First-principles data

| Formula | Case | Theory | Remark | Reaction energy (from the separated reactants to the adsorbed products) [eV] |
|---|---|---|---|---|
| clean (110) surface of molybdenum | reaction MoF6 → MoF6* (between the inhibitors) at a full inhibitor layer of 3-hexyne (bound by hexyne → C6H9* + ½ H2; 3.3 per nm²), 1.54 nm² cell | r²SCAN+rVV10 | not checked against measurements | -1.89 |